## amorphous SiO2 with 4.1 OH per nm², carrying the product of O-H* + Ru(C6H6)(chd) → O-Ru(C6H6)(chd·H)*, reaction Ru(C6H6)(chd·H)* + H2 → RuH(C6H6)* + chd·H2, 1.45 nm² cell, gas at 10 Pa
transition-state theory on r2SCAN+rVV10 results
remark: not checked against measurements; a lower path may exist; one patch of a glass that a learned potential made; the precursor's own reaction is doubtful; the reference surface relaxed to a lower form; the slab has a lower form
log10 of the prefactor of the reaction from the adsorbed state in s⁻¹ (250 °C): 13.1
log10 of the rate constant of the reaction from the adsorbed state in s⁻¹ (250 °C): 1.6